Computed values

r2SCAN+rVV10 run on orthorhombic germanium selenide, substitutional Ca impurity at the Ge site (CaGe) finished: Bader charge of the Ca atom (defect charge 0) = 1.48 e